Computed values

Task: estimate the r2SCAN meta-GGA result for rhombohedral AsOYZn (space group R3̄m).
Answer: rms thermal displacement of O atoms parallel to c at 298 K 0.076 Å and rms displacement of O perpendicular to c at 298 K 0.086 Å